Q: What does r²SCAN+rVV10 give for the (311) surface of MgV2O6·2H2O (C2/m)?
A: The ionization energy is 8.16 eV.

Task: estimate the DFT-PBEsol result for the Zr4O5N2 (001) surface (C2/m, no. 12).
Answer: ionization energy 5.92 eV

Q: What does r²SCAN+U give for the NaCrF6 (101) surface (R-3, no. 148)?
A: The ionization energy is 8.69 eV.

Q: What does DFT (r2SCAN) give for the Mg3B14C6N8 (0001) surface (P-3, no. 147)?
A: The ionization energy is 5.67 eV.

Q: What does DFT (r2SCAN) give for the PbHg10Ge4Te20 (120) surface (I-4, no. 82)?
A: The ionization energy is 4.97 eV.

Task: estimate the r²SCAN+rVV10 result for the GeSeS (100) surface (P21/c, no. 14).
Answer: ionization energy 6.37 eV

Task: estimate the DFT (r2SCAN) result for the LiPr2TaO6 (10-1) surface (P21/c, no. 14) (remark: 4f levels left out).
Answer: ionization energy 5.68 eV

Q: What does r²SCAN+rVV10 give for the Ba2SiS3F2 (011) surface (Pnma, no. 62)?
A: The ionization energy is 5.05 eV.

Task: estimate the r²SCAN+rVV10 result for the boron monosulfide (001) surface (C2/m, no. 12).
Answer: ionization energy 5.83 eV

Task: estimate the r²SCAN+rVV10 result for the (11-1) surface of (SF6)(F2) (C2/m, no. 12).
Answer: ionization energy 9.69 eV

Q: What does DFT (r2SCAN) give for the Hg2SiO4 (001) surface (Fddd, no. 70)?
A: The ionization energy is 7.03 eV.

Task: estimate the DFT (r2SCAN) result for the barium nitridoborate (011) surface (P212121, no. 19).
Answer: ionization energy 2.81 eV

Task: estimate the DFT (r2SCAN) result for the RuSbS (010) surface (P21/c, no. 14).
Answer: ionization energy 4.82 eV

Q: What does r²SCAN+rVV10 give for the (0001) surface of ThNF (R-3m)?
A: The ionization energy is 4.21 eV.

Task: estimate the r²SCAN+rVV10 result for the Y4PoTe5 (100) surface (Fdd2, no. 43).
Answer: ionization energy 5.11 eV

Q: What does DFT (r2SCAN) give for the CaCeV2O8 (100) surface (I-4m2, no. 119)?
A: The ionization energy is 7.58 eV.

Task: estimate the r²SCAN+rVV10 result for the thallium(I) metaborate (10-11) surface (R-3c, no. 167).
Answer: ionization energy 5.34 eV

Task: estimate the DFT (r2SCAN) result for the (100) surface of Ag2MgSn3Se4S4 (C2/m).
Answer: ionization energy 5.63 eV

Q: What does r²SCAN+U+rVV10 give for the (001) surface of Cu9O8(O2) (P-1)?
A: The ionization energy is 6.34 eV.

Q: What does r²SCAN+U+rVV10 give for the (100) surface of CuP2O6 (P2/c)?
A: The ionization energy is 8.10 eV.

Q: What does DFT (r2SCAN) give for the (010) surface of KCuThSeS2 (Cmcm)?
A: The ionization energy is 3.18 eV.

Q: What does DFT (r2SCAN) give for the Mg4Si7O18 (110) surface (Cccm, no. 66)?
A: The ionization energy is 6.09 eV.

Task: estimate the DFT (r2SCAN) result for the Zr3O3N2 (110) surface (Cmc21, no. 36).
Answer: ionization energy 5.48 eV

Q: What does r²SCAN+rVV10 give for the Ba3SrTe2Se2 (01-18) surface (R-3m, no. 166)?
A: The ionization energy is 4.41 eV.

Q: What does DFT (r2SCAN) give for the KNa2BiTe3 (100) surface (P213, no. 198)?
A: The ionization energy is 4.90 eV.

Task: estimate the r²SCAN+rVV10 result for the (001) surface of Mg2HfSn2Se8 (P21).
Answer: ionization energy 6.16 eV

Task: estimate the DFT (r2SCAN) result for the MnGaO3 (001) surface (P-1, no. 2).
Answer: ionization energy 5.28 eV

Q: What does DFT (r2SCAN) give for the Sr5Si2N6 (11-1) surface (C2/c, no. 15)?
A: The ionization energy is 2.06 eV.

Task: estimate the r²SCAN+rVV10 result for the CaY2Te4 (0001) surface (R-3m, no. 166).
Answer: ionization energy 6.35 eV

Q: What does DFT (r2SCAN) give for the AlTa2O6 (110) surface (P42/mnm, no. 136)?
A: The ionization energy is 4.56 eV.

Task: estimate the DFT (r2SCAN) result for the NaSr3SiS3 (1-10) surface (P-1, no. 2).
Answer: ionization energy 3.65 eV

Q: What does DFT (r2SCAN) give for the double perovskite barium magnesium tungstate (110) surface (Fm-3m, no. 225)?
A: The ionization energy is 5.75 eV.